Calculated properties

According to r2SCAN+D3(BJ), Cd6Se5Te in R3 has a hole mass (harmonic mean over directions) of 0.276 m_e.
According to GGA-PBE, In3GaP4 in P-43m (+2.4% biaxial strain in the (111) plane) has a hole mass (harmonic mean over directions) of 0.134 m_e, an energy relative to the unstrained cell of 11.65 meV/atom and a mean in-plane stress, positive in tension of 3.030 GPa.
At the r²SCAN level, orthorhombic ordered Hf0.5Ti0.5O2 in Pmmm (-3.6% axial strain in the [100] direction) shows a hole mass (harmonic mean over directions) of 2.828 m_e and a uniaxial stress, positive in tension of -15.52 GPa.
At the LDA level, antiperovskite Ca3NBi in Pm-3m (remark: doubtful: the gap is so narrow that the bands may be inverted) shows a hole mass (harmonic mean over directions) of 0.101 m_e.
According to vdW-DF-C09, orthorhombic O9Pb3Ti2Zr in Pmm2 has a hole mass (harmonic mean over directions) of 0.482 m_e.
At the GGA-PBEsol level, MgZn2Se3 in Imm2 (+4.5% uniaxial strain along [001], other dimensions held) shows a hole mass (harmonic mean over directions) of 0.289 m_e, an energy relative to the unstrained cell of 10.88 meV/atom and a uniaxial stress, positive in tension of 3.371 GPa.
According to PBE+U, cubic ordered Sn0.5Ge0.5O2 in F-43m (remark: doubtful) has a hole mass (harmonic mean over directions) of 2.646 m_e.
According to GGA-PBE, tetragonal Al2InN4Y in P-42m (biaxial ε∥ = +1.5%, (110) plane) has a hole mass (harmonic mean over directions) of 1.459 m_e, an energy relative to the unstrained cell of 5.035 meV/atom and a mean in-plane stress, positive in tension of 4.235 GPa.
At the GGA-PBEsol level, tetragonal strontium aluminum niobate (Sr2AlNbO6) in P4/mmm (remark: doubtful) shows a hole mass (harmonic mean over directions) of 1.225 m_e.
According to optB86b-vdW, Bi2Te3 in R-3m (-1.5% biaxial strain in the (0001) plane) has a hole mass (harmonic mean over directions) of 0.059 m_e. In experiments on unstrained Bi2Te3 (R-3m), the hole mass is 0.21 m_e (300 K).
According to GGA-PBE, rhombohedral C2HfSi in R3m (remark: doubtful) has a hole mass (harmonic mean over directions) of 1.320 m_e.
At the GGA-PBE level, orthorhombic GaIn2P3 in C222_1 shows a hole mass (harmonic mean over directions) of 0.183 m_e.
According to revPBE, orthorhombic Cl2OSr2 in Cmmm (at p = 6 GPa) (remark: doubtful) has a hole mass (harmonic mean over directions) of 1.957 m_e.
At the GGA-PBEsol level, monoclinic CdMgO8Zn6 in Cm (biaxial ε∥ = +1%, (001) plane) shows a hole mass (harmonic mean over directions) of 0.437 m_e, an energy relative to the unstrained cell of 1.234 meV/atom and a mean in-plane stress, positive in tension of 1.651 GPa.
At the LDA level, tetragonal GeO2Pb in P4/nmm shows a hole mass (harmonic mean over directions) of 1.792 m_e.
At the r²SCAN level, α-zinc orthovanadate ((100)-plane biaxial strain: +2.4%, cell clamped out of plane) (remark: doubtful) shows a hole mass (harmonic mean over directions) of 1.565 m_e.
According to GGA-PBE, BaCdOS in R3m (remark: doubtful) has a hole mass (harmonic mean over directions) of 1.347 m_e.
At the r²SCAN level, rhombohedral Mg6O7Zn in R-3m (+1% axial strain in the [11-20] direction) shows a hole mass (harmonic mean over directions) of 1.654 m_e, an energy relative to the unstrained cell of 0.883 meV/atom and a uniaxial stress, positive in tension of 2.998 GPa.
According to GGA-PBEsol, orthorhombic K2MgO2 in Immm (remark: doubtful) has a hole mass (harmonic mean over directions) of 8.238 m_e.
According to GGA-PBEsol, Mg2Zn3O5 in R3m (at 1.5 GPa) has a hole mass (harmonic mean over directions) of 0.800 m_e.
At the LDA level, orthorhombic AgLiTe in Pnma (remark: doubtful) shows a hole mass (harmonic mean over directions) of 0.367 m_e.
At the rev-vdW-DF2 level, trigonal Ge2Sc2Te5 in P-3m1 (biaxial ε∥ = +3%, (0001) plane) shows a hole mass (harmonic mean over directions) of 0.444 m_e, an energy relative to the unstrained cell of 12.27 meV/atom and a mean in-plane stress, positive in tension of 2.242 GPa.
At the GLLB-SC level, cubic BTO in Pm-3m (remark: doubtful) shows a hole mass (harmonic mean over directions) of 1.958 m_e.
According to SCAN, hexagonal AsLi6N in P-6m2 has a hole mass (harmonic mean over directions) of 0.481 m_e.